{"formula": "M-YTaO4", "sg": "C2/c", "case": "Cd substituting for Ta, 1 in 4", "xc": "DFT (PBEsol)", "total spin magnetic moment of the cell [Bohr magnetons]": 2.999, "maximum atom-resolved spin moment [Bohr magnetons]": 0.538}